DFT (r2SCAN) gives La2NaNS2 [P-3m1, #164] a net magnetization of 0.00 μB/atom.